DFT results

1. SiC (P63mc), 4H polytype, in shear on (10-10) along [0001], other stresses relaxed: r2SCAN meta-GGA d(Si–C) of the most stretched bond at shear strain γ = 17.5% 1.993 Å, d(Si–C) of the most stretched bond at shear strain γ = 21% 2.031 Å, d(Si–C) of the most stretched bond at shear strain γ = 24.5% 2.078 Å, d(Si–C) of the most stretched bond at shear strain γ = 28% 2.150 Å, d(Si–C) of the most stretched bond at shear strain γ = 29.8% 2.238 Å